We ran WC on Va_La^{0} (next to 10 La and 2 Mg) in cubic La7Mg (Fm-3m, No. 225) (supercell size: 32 atoms) and found that its density of states within about 0.4 eV of the Fermi level is 1.403 states/eV per atom.
When Va_Sb^{0} in tetragonal Sn3Sb2As (I4/mmm, No. 139) (supercell size: 30 atoms) is calculated with HSE03, the density of states within about 0.4 eV of the Fermi level is 0.418 states/eV per atom.
We ran r2SCAN+SOC on Na_Zr in monoclinic ordered Zr0.5Ti0.5Au3 (C2/m, No. 12) (1/4 substitution) and found that its density of states within about 0.4 eV of the Fermi level is 0.572 states/eV per atom.
We ran r2SCAN+SOC on Sc5AuAl4 (P4/mmm) and found that its density of states within about 0.4 eV of the Fermi level is 0.617 states/eV per atom.
When In2PSb (P-3m1) is calculated with v2-sregTM, the density of states within about 0.4 eV of the Fermi level is 0.423 states/eV per atom.
When C15 Co2Nb is calculated with HSE12s, the density of states within about 0.4 eV of the Fermi level is 0.686 states/eV per atom.
When a neutral O vacancy in Zr3GaO (Cmcm) (30-atom cell) is calculated with HISS, the density of states within about 0.4 eV of the Fermi level is 0.436 states/eV per atom.
When rhombohedral ordered Ge0.75Si0.25 (R-3, No. 148) is calculated with HSE06, the density of states within about 0.4 eV of the Fermi level is 0.130 states/eV per atom.
When MgSc2ZrO (P2/m) is calculated with rev-vdW-DF2, the density of states within about 0.4 eV of the Fermi level is 0.639 states/eV per atom.
We ran HSE06 on hexagonal PtCaP (P-6m2, No. 187) and found that its density of states within about 0.4 eV of the Fermi level is 0.314 states/eV per atom.
When rhombohedral Fe2LaCaO6 (R32, No. 155) is calculated with BEEF-vdW, the density of states within about 0.4 eV of the Fermi level is 0.480 states/eV per atom, the spin polarisation near the Fermi level is -58.36 % and the largest spin moment on one atom is 2.881 μB.
When orthorhombic SnGa2Y5 (Fmmm, No. 69) is calculated with HISS, the density of states within about 0.4 eV of the Fermi level is 0.636 states/eV per atom.
When O substituting for N (site 3 of 6) in Ta3Nb4CN6 (I4mm) (8.33% O) is calculated with r2SCAN, the density of states within about 0.4 eV of the Fermi level is 0.377 states/eV per atom.
We ran vdW-DF3-opt2 on orthorhombic Ga2Ni2Sr (Cmme, No. 67) and found that its density of states within about 0.4 eV of the Fermi level is 0.608 states/eV per atom.
When trigonal GaNi3LaB (P-31m, No. 162) is calculated with r2SCAN+SOC, the density of states within about 0.4 eV of the Fermi level is 0.605 states/eV per atom.
When hexagonal SnPt2Sc (P63/mmc, No. 194) is calculated with vdW-DF3-opt2, the density of states within about 0.4 eV of the Fermi level is 0.428 states/eV per atom.